First-principles data

rev-vdW-DF2 predicts that the reaction AlI3* + CuI* → AlI4* + Cu* on Al-terminated θ-CuAl2(001) (remark: further bonds break past the saddle) has a stretched Cu-I bond length in the TS geometry (bond breaking) of 4.06 Å, an Al-I bond length in the transition state (forming bond) of 3.10 Å, an absolute value of the transition-state imaginary frequency, frozen slab of 35 cm⁻¹, a net adsorbate charge at the transition state from Bader analysis of -2.44 e and a zero-point energy correction to the forward activation energy of -0.02 eV.